Crystal  Space group  Case  Functional  Remark  Surface energy [J/m2]  expt.
L11 PtPd (11-20) surface  -  9.6 Å film  PBE  doubtful: it includes the strain energy of another functional's geometry  1.77  -
wurtzite CdO  P63mc  (11-20) surface, 7.3 Å film  r2SCAN  -  0.95  CdO (Fm-3m): mean surface energy = 0.5 J/m² (rough surface enthalpy from heat of dissolution of powder, heat of solution calorimetry)
thortveitite-type Mg2As2O7  C2/m  (110) surface, 15.3 Å film  SevenNet-0+D3(BJ) (machine-learned potential)  -  0.75  -
GeSiO4 (010) surface  P2_1/c  6.5 Å film  PBEsol  -  1.13  -
fcc Ru (001) surface  -  9.4 Å film  CHGNet 0.3.0 (machine-learned potential)  -  2.01  -
RuAl2 (110) surface  I4/mmm  8.9 Å film  PBEsol  doubtful: it includes the strain energy of another functional's geometry  1.98  -
ReRu (11-20) surface  R-3m  9.5 Å film  PBEsol  -  3.33  -
wurtzite CdTe  P63mc  (11-20) surface, 14.0 Å film  PET-OMat-S (machine-learned potential)  -  0.16  -